Simulation summary

Calculations on Mn migration by the vacancy mechanism in RuAl [Pm-3m] (on Ru's site, paired with a vacancy of Ru, rich limits set by the pure elements or spontaneous vacancies, ignoring other compounds) with PBEsol on r²SCAN geometries (remark: the same calculation in r2SCAN missed its lab check; an upper bound; diffusion in real samples may be far faster) yield an activation energy of diffusion with equilibrium vacancies (Ru-rich) of 4.08 eV and an activation energy of diffusion with equilibrium vacancies (Al-rich) of 2.82 eV.

With r²SCAN+rVV10, we obtain for BCl3 adsorbed on Si(100)-(2×1), with one F on each dimer atom (coverage 0.85 per nm², intact) (remark: not checked against measurements; at best metastable, as a reacted form is lower in r2SCAN+rVV10) an adsorption energy (negative if bound) of -0.29 eV.

Calculations on dissociation of adsorbed CH<sub>3</sub>NCH into adsorbed CH<sub>3</sub>NC and an adsorbed H atom on Ni-terminated δ-Ni<sub>2</sub>Si(100) (axes b < a < c) with harmonic transition-state theory on rev-vdW-DF2 (remark: this method missed its lab check on barriers) yield a log10 of the forward rate constant in s⁻¹ (200 °C) of 4.3, a log10 of the forward rate constant in s⁻¹ (300 °C) of 6.0, a log10 of the forward rate constant in s⁻¹ (400 °C) of 7.1 and a log10 of the backward rate constant in s⁻¹ (300 °C, per site at unit coverages) of 6.6.

With rev-vdW-DF2, we obtain for an adlayer of iPr-amd on Ni/Si-terminated NiSi(111) (1.54 nm² cell, iPr-amd: N,N'-diisopropylacetamidinate) a work function (2.6 per nm²) of 3.95 eV and a mean Bader charge per adsorbate (2.6 per nm²) of -0.76 e.

Calculations on CH<sub>3</sub>Cl on N/Ti-terminated TiN(100) with rev-vdW-DF2 (remark: this method missed its lab check) yield an adsorption energy (negative if bound) of -0.46 eV and a formation energy (against CH4(g), HCl(g) and H2(g)) of 0.38 eV.

With r2SCAN, we obtain for nitrogen on the oxygen site in bixbyite diindium trioxide [Ia-3, No. 206] (charge-neutral, 1 unpaired spin) an on-site force constant of N (softest direction) of 6.3 eV/Å², an on-site force constant of N (intermediate direction) of 10.0 eV/Å² and an on-site force constant of N (stiffest direction) of 18.3 eV/Å².

With HSE06-D3(BJ)//r²SCAN+rVV10, we obtain for the reaction O-H* + B2H6 → O-B2H5* + H2 (first ligand exchange) on α-cristobalite SiO<sub>2</sub>(101) terminated by 4.9 non-geminal single silanol groups per nm² (periodic surface cell, 1.63 nm²) (remark: not checked against measurements) an adsorption energy before reaction (negative if bound) of -0.32 eV and a reaction energy (from the separated reactants to the separated products, at the best site found) of -0.81 eV.

With a collision-limit estimate on r²SCAN-D4//PBE0-D3(BJ) with Lindemann falloff, we obtain for the gas-phase reaction Al(N(CH3)2)Cl2 → Al(N(CH3)2)Cl + Cl (remark: not checked against measurements) a log10 of an upper bound on the rate constant in s⁻¹ (300 °C, in 100 Pa of N2) of -27.0.

Calculations on a Ga atom (bonded to 5 O; 2.45 Å from the defect) at interstitial H (charge -1; as a hydroxyl; nearest metals Ga at 2.4 Å, Ga at 2.7 Å, Ga at 3.6 Å, Ga at 3.7 Å and Ga at 3.7 Å) in amorphous-phase Ga<sub>2</sub>O<sub>3</sub> with r2SCAN (remark: not checked against measurements; a learned potential made the glass; metals trap two of the electrons, and in HSE06 such forms are almost never as stable as charge +1; without the cell's charged background, about 0.2 eV higher per unit of positive charge; with the core hole its sign may differ) yield an initial-state Ga 1s binding-energy shift (relative to its element's mean in the defect-free film) of -0.36 eV and an initial-state Ga 1s binding-energy shift (relative to the same atom without the defect) of -0.25 eV.

Calculations on MoO<sub>2</sub>Cl<sub>2</sub> + H<sub>2</sub> → Mo(OH)<sub>2</sub>Cl<sub>2</sub> (addition, gas phase) with CCSD(T)//ωB97X-D3(BJ) (remark: not checked against measurements) yield a reaction enthalpy at 298 K of 51.6 kJ/mol.

Calculations on an isolated Li⁰–Ga⁰ atom pair (lowest electronic state found, head-on collision, vs. center-of-mass energy) with scalar-relativistic CCSD(T) (remark: not checked against measurements) yield a distance of closest approach (at 1000 eV) of 0.2686 Å and a distance of closest approach (at 3000 eV) of 0.1596 Å.

With one-shot HSE06 on r²SCAN+rVV10 orbitals and geometries, we obtain for a free-standing (001) film of 6 cation layers cut from monoclinic (P21/c) ZrO2 (with 2 × (O replaced by NH) on each face per 27 Å² cell) (remark: not checked against measurements; sensitive to the arrangement of H) a change in ionisation energy from the bare film (from the bulk band edge, mean of both faces) of -1.72 eV.

Calculations on acetylacetone (enol) adsorbed on bare β-Si3N4(0001) (coverage 0.67 per nm², reacted: split into C5H7O2 (on N and Si) and H (on N), 1 O-H bond opened) with ωB97M-V//r²SCAN+rVV10 (remark: not checked against measurements; the surface is metastable, as it has a lower form; other products may be lower) yield a reactive adsorption energy from the gas (negative if exothermic) of -7.87 eV.

With HSE06-D3//r²SCAN+rVV10, we obtain for acetylacetone (enol) adsorbed on hydroxylated α-Al2O3(0001), with 15.3 bridging OH per nm² (0.73 intact molecules per nm²) (remark: not checked against measurements) an adsorption energy (negative if bound) of -0.87 eV.

Calculations on an isolated Cs⁰–Au⁰ atom pair (lowest electronic state found, relative to the separated-atom limit) with scalar-relativistic PBE0 (remark: not checked against measurements) yield an interaction energy (1.5 Å apart) of 39.88 eV, an interaction energy (1.6 Å apart) of 25.88 eV, an interaction energy (1.8 Å apart) of 10.37 eV, an interaction energy (2 Å apart) of 3.404 eV, an interaction energy (2.2 Å apart) of 0.188 eV and an interaction energy (2.4 Å apart) of -1.360 eV.

With rev-vdW-DF2, we obtain for the dissociation of adsorbed CH<sub>3</sub>N(CH<sub>2</sub>)NH<sub>2</sub> into adsorbed CH<sub>3</sub>N(CH)NH<sub>2</sub> and H on W(110) (remark: not checked against measurements) a reaction energy (each species adsorbed separately) of -0.71 eV.